Computed values

[r²SCAN+rVV10] (101) face of α-cristobalite (SiO2) bearing 4.9 single silanols (≡Si–OH) per square nanometre, reaction O-AlMe2* + MeNH2 → O-AlMe(NHMe)* + CH4 (co-reactant's ligand exchange; following O-H* + AlMe3 → O-AlMe2* + CH4; the grafted Al is bonded to one O and one OH of the surface), periodic cell with a 1.63 nm² cross section (remark: not checked against measurements; includes a rearrangement of the surface): initial-state adsorption energy ΔE_ads (negative if energetically favourable) = -1.16 eV